First-principles data

Within DFT-r2SCAN, cubic ThTl₃ in Pm-3m, cubic is found to have an average volume per atom of 27.7 Å^3/atom. Ir2AlSb3Te2 in Pc was studied in DFT-r2SCAN, where its average volume per atom equals 24.8 Å^3/atom.